Computed values

When a (001)-oriented BaAl2Ge2 surface (space group No. 139) (terminated by a half layer of Ba, with Ge beneath) is calculated with DFT (r2SCAN), the γ_surf is 0.5 J/m². We ran DFT (r2SCAN) on a (101)-oriented Ir5Sn7 surface (space group No. 107) (terminated by a half layer of Sn, with 2 Sn and Ir beneath) and found that its WF is 4.5 eV.